1. amorphous InGaZnO4 with a surface OH density of 6.9 nm⁻², C atom (in C2H6GaO; bonded to 3 H and C) of the adsorbed product of the step O-GaEt2* + H2O → O-GaEt(OH)* + C2H6 (earlier: GaEt3 binds at O-H and loses Et as C2H6), adsorption density 0.86 nm⁻²: PBEsol ΔSCF on r²SCAN+rVV10 geometries (remark: not checked against measurements; one small patch, and a learned potential made the glass; the surface is metastable, as it has a lower form; the product may have lower forms) core-level C 1s binding-energy shift (relative to C bonded to 3 H and C in gaseous GaEt3) -0.28 eV
2. SiCl3CH3 adsorbed on Si-terminated Mo3Si(110): rev-vdW-DF2 zero-point energy change on adsorption 0.01 eV, net Bader charge on the adsorbate -0.04 e, work function change on adsorption (one adsorbate per 1.35 nm²) -0.19 eV, highest harmonic wavenumber of the adsorbate 3034 cm-1
3. gaseous TiMe(OMe)3: PBE0-D3(BJ) dipole moment 1.94 D, HOMO energy -7.22 eV, computed HOMO-LUMO gap 6.71 eV, zero-point energy 419.6 kJ/mol, standard entropy at 298 K 493 J/(mol K), harmonic wavenumber of the strongest infrared band 1204 cm-1
4. MgO in Fm-3m, #225, B on the Mg site complexed with F on the O site (B_Mg–F_O), q = +1, point group Cs: DFT (r2SCAN) mean distance from B to 3 O neighbours (for the defect's B) 1.541 Å, bond length F-Mg (the shortest at the defect) 2.000 Å, net spin moment 1 μB
5. CH3C(CH)O adsorbed on the Si-terminated CoSi2(111) surface: RPBE//rev-vdW-DF2 (remark: the same calculation in rev-vdW-DF2 missed its lab check) formation energy (against CH4(g), H2O(g) and H2(g)) 3.33 eV
6. ordered In0.75Al0.25As in P-43m, #215, Na on the In site (Na_In), ordered phase of the alloy, optimal growth conditions for incorporation, chemical potentials of -0.9 eV (Na) and -0.6 eV (In) relative to their elemental references: r²SCAN+rVV10 with HSE06 band edges (remark: not checked against measurements) formation energy with Fermi level at valence band top (charge +2) 2.75 eV, formation energy with Fermi level at valence band top (charge 0) 2.58 eV, formation energy with Fermi level at valence band top (charge -1) 2.75 eV, formation energy with Fermi level at valence band top (charge -2) 3.32 eV, formation energy with Fermi level in mid gap 2.23 eV
7. a-In-Zn-O (In:Zn = 2:1) containing an F_i defect, site of a three-coordinate fluoride anion at charge -1, F bound to two Zn atoms at 2.05 and 2.34 Å and one In at 2.25 Å, Fermi energy at the conduction band edge, with respect to ½F2: DD-PBE0 (remark: a learned potential made the glass; not checked against measurements; one site in one model) formation energy (charge -1) -3.15 eV
8. fluorinated monoclinic ZrO2(-111), with 18.0 F per nm², etch step *ZrF5 + *O + HF(g) + H2O(g) → *ZrF5-F + *O-H + H2O(g) (HF splitting its H-F bond over ZrF5 and O, with H2O as the proton's relay), 1.33 nm² cell: RPBE//r²SCAN+rVV10 (remark: not checked against measurements; other bonds change too; the product is barely a minimum; the product isn't quite the equation's; the surface is metastable, as it has a lower form) reaction energy (from the separated reactants to the adsorbed products, before desorption) 0.86 eV, desorption energy of the gaseous product -0.03 eV
9. Re in P63/mmc, slip by 1/3[2-1-10] on (0001): DFT (r2SCAN) (remark: not checked against measurements) unstable stacking fault energy (relaxed only along the normal) 1575 mJ/m², fraction of the slip at the energy's maximum (relaxed only along the normal) 0.5, greatest restoring stress (relaxed only along the normal) 17.48 GPa
10. scission of a ring bond in cyclo[CCCH(O)CHCHCH]*, yielding CHCHCHCCCHO*, on Ru(10-11): RPBE//rev-vdW-DF2 (remark: not checked against measurements) reaction energy (each species adsorbed separately) -0.80 eV
11. amorphous Si3N4 with 4.3 NH2 and 4.3 NH per 100 Å² of surface, reaction N-H* + MoF6 → N-MoF5* + HF at a full inhibitor layer of acetic acid (bound by AcOH + NH2* → C2H3O2* + NH3; 4.3 per nm²), less one molecule per cell,, supercell area 1.16 nm², p_gas = 10 Pa: transition-state theory on rev-vdW-DF2//r²SCAN+rVV10 (remark: not checked against measurements; its edge-sharing tetrahedra may be unusually reactive; one patch of a glass that a learned potential made; the slab has a lower form; with estimated vibrations) log10 of the net rate per site in s⁻¹, ignoring competing reactions (250 °C) -6.0, log10 of the net rate per site in s⁻¹, ignoring competing reactions (400 °C) -4.7, log10 of the net rate per site in s⁻¹, ignoring competing reactions (550 °C) -3.9
12. gaseous triethoxoaluminium (Al(OEt)3), O atom (bonded to C and Al; one of 3 alike), isolated molecule: r²SCAN ΔSCF on r²SCAN+rVV10 geometries (remark: its lab check passed, but lacked some of these elements) core-level O 1s binding energy (from the vacuum level, calibrated to one measured line) 537.22 eV, core-level O 1s binding-energy shift (relative to O bonded to 2 H in gaseous H2O) -2.68 eV, initial-state part of the O 1s shift (relative to O bonded to 2 H in gaseous H2O) -0.76 eV, final-state (screening) part of the O 1s shift (relative to O bonded to 2 H in gaseous H2O) -1.92 eV
13. amorphous In-Ga oxide (In:Ga = 1:2), O atom (bonded to 3 Ga; 2.78 Å from the defect) at an O vacancy (charge +2; the missing O was bonded to 2 In and 1 Ga; nearest metals Ga at 2.1 Å, In at 2.4 Å, In at 2.7 Å, Ga at 3.0 Å and Ga at 3.4 Å): DFT (r2SCAN) (remark: such values missed their lab check; a learned potential made the glass) quadrupole coupling C_Q of ¹⁷O 6.05 MHz, field-gradient asymmetry η 0.20
14. anatase TiO2 (100) (bulk I41/amd, free-standing slab, 3 cation layers), bare surfaces: LDA on r²SCAN+rVV10 geometries (remark: not checked against measurements; it may have no barrier to the lower form; these methods wrongly put other TiO2 phases below rutile; only metastable) energy relative to the bulk rutile (P42/mnm) phase 708.4 meV per cation
15. amorphous 2:1:2 indium-gallium-zinc oxide, O atom (bonded to 2 In, 1 Ga and 1 Zn; 3.52 Å from the defect) at interstitial H (charge +1; as a hydroxyl; nearest metals In at 2.5 Å, Ga at 2.7 Å, In at 2.7 Å, In at 2.9 Å and Ga at 2.9 Å): HSE06 on r²SCAN geometries (remark: such values missed their lab check; a learned potential made the glass) quadrupole coupling C_Q of ¹⁷O -2.08 MHz
16. gas-phase dissociative electron attachment e⁻ + MoCpH(CO)2 → MoH(CO)2⁻ + Cp: ωB97M-V//ωB97X-D3(BJ) (remark: not checked against measurements; a ground state's spin is unsure) thermochemical threshold energy at 0 K 2.83 eV